Calculated properties

calcite-type magnesium carbonate, biaxially strained by +1.5% in the (0001) plane by GGA-PBEsol => electron effective mass m* 1.17 mₑ
rhombohedral Te₂Se [R3m], biaxially strained by -2.4% in the (0001) plane by r2SCAN+rVV10 => volume per atom 30.1 Å3/atom
tetragonal Bi₂Li₂O₂SSe [P4mm] by vdW-DF2 => hole effective mass (harmonic mean over directions) 0.879 mₑ
Sc4GeSe2Te [P2/m] by LDA => electronic density of states near the Fermi level (within about 0.2 eV) 0.402 states/eV per atom
tetragonal ordered Zr₂Al₀.₅Ga₀.₅ [I422] by r²SCAN => electrical resistivity at 300 K 43.9 μΩ-cm
monoclinic PbAgBr₃ [Pm] by PBEsol+D3(BJ) (remark: doubtful) => hole effective mass (harmonic mean over directions) 1.032 mₑ
trigonal Mg₂CaP₂ [P-3m1] by PET-OMAD-S (machine-learned potential) => elastic stiffness coefficient c44 45.86 GPa, VRH Poisson's ratio 0.210, longitudinal sound velocity v_l (polycrystalline) 6.816 km/s, aggregate shear-wave velocity V_S 4.130 km/s, θ_D^el 491.6 K
hexagonal GaW₂C [P6₃/mmc], at 3 GPa by r²SCAN => lowest optical phonon frequency at Γ (imaginary shown as negative) 61.51 cm-1
rhombohedral AcCsTeSe [R3m], uniaxial [11-20] strain of +1%, laterally clamped by HSE06 => theoretical minimum direct energy gap 3.092 eV
orthorhombic Ga₄BSb₅ [Imm2] by r²SCAN => hole effective mass (harmonic mean over directions) 0.067 mₑ
hexagonal Al₃MnTiHf₂ [P6mm], uniaxial strain ε = +2% along [11-20] by WC => magnetization M 0.25 μB/atom
monoclinic Cd₂Cs₂SSe₂ [C2/m], biaxially strained by -2% in the (100) plane by GGA-PBEsol => volume per atom 31.8 Å3/atom
tetragonal MnCuScGe₂ [I-4m2], same cell size and shape as YCuMnGe₂ by r²SCAN => magnetization M 0.75 μB/atom
orthorhombic AuF₂ (gold difluoride) [Cmce], uniaxial strain ε = -1% along [001] by rVV10 (remark: without LO-TO splitting) => highest optical phonon frequency at Γ 454 cm-1
monoclinic InCdTi₁₀ [C2/m] by OFR2 => ΔE_f -0.05 eV atom⁻¹
orthorhombic AlWNb [Imma] by GGA-PBEsol => electronic density of states near the Fermi level (within about 0.4 eV) 0.656 states/eV per atom, frequency of the highest optical mode at Γ in the computed cell 525.5 cm-1